[PBE0-D3(BJ)] the gas-phase reaction SnCl4(NH2Me) → SnCl4 + MeNH2 (remark: not checked against measurements): bond dissociation enthalpy at 298 K = 78.4 kJ/mol, reaction entropy at 298 K and 1 bar = 151 J/(mol K)
[CCSD(T)//PBE0-D3(BJ)] gas-phase reaction GeF4(PH3) → GeF4 + PH3 (remark: not checked against measurements): bond dissociation enthalpy at 298 K = 0.8 kJ/mol
[r2SCAN-D4//PBE0-D3(BJ)] the gas-phase reaction La(iPr-amd)3 → La(iPr-amd)2 + iPr-amd, iPr-amd: N,N'-diisopropylacetamidinato (remark: not checked against measurements; the functionals disagree widely): bond dissociation enthalpy at 298 K = 441.8 kJ/mol
[r2SCAN-D4//PBE0-D3(BJ)] the gas-phase reaction SiMeCl3 → SiCl3 + Me: bond dissociation enthalpy at 298 K = 361.5 kJ/mol
[ωB97M(2)//PBE0-D3(BJ)] gas-phase reaction AlBr3(CO) → AlBr3 + CO (remark: this method missed its lab check): bond dissociation enthalpy at 298 K = 44.5 kJ/mol
[PBE0-D3(BJ)] gas-phase reaction WF6(PMe3) → WF6 + PMe3 (remark: this method missed its lab check): bond dissociation enthalpy at 298 K = 65.8 kJ/mol, reaction entropy at 298 K and 1 bar = 150 J/(mol K)
[ωB97M-V//PBE0-D3(BJ)] the gas-phase reaction Zr(CF3)(NMe2)3 → Zr(NMe2)3 + CF3 (remark: not checked against measurements): bond dissociation enthalpy at 298 K = 348.7 kJ/mol, Gibbs energy of reaction at 298 K and 1 bar = 295 kJ/mol, Gibbs energy of reaction at 500 K and 1 bar = 257 kJ/mol, Gibbs energy of reaction at 700 K and 1 bar = 219 kJ/mol
[r2SCAN-D4//PBE0-D3(BJ)] gas-phase reaction Zr(MeCp)(NMe2)3 → Zr(MeCp)(NMe2)2 + NMe2 (remark: not checked against measurements): bond dissociation enthalpy at 298 K = 324.1 kJ/mol
[ωB97M(2)//PBE0-D3(BJ)] gas-phase reaction SiCl4(NCMe) → SiCl4 + MeCN, NCMe: acetonitrile (remark: not checked against measurements; a ligand is only loosely held): bond dissociation enthalpy at 298 K = 6.1 kJ/mol
[CCSD(T)//PBE0-D3(BJ)] gas-phase reaction Ru(PhEt)(chd) → Ru(chd) + PhEt, PhEt: ethylbenzene, chd: 1,3-cyclohexadiene (remark: not checked against measurements): bond dissociation enthalpy at 298 K = 340.7 kJ/mol
[ωB97M(2)//PBE0-D3(BJ)] gas-phase reaction YCp2Ph → YCp2 + Ph (remark: not checked against measurements): bond dissociation enthalpy at 298 K = 346.1 kJ/mol
[ωB97M(2)//PBE0-D3(BJ)] the gas-phase reaction Mo(O)H4 → Mo(O)H3 + H (remark: not checked against measurements; a structure keeps a stray imaginary mode): bond dissociation enthalpy at 298 K = 262.1 kJ/mol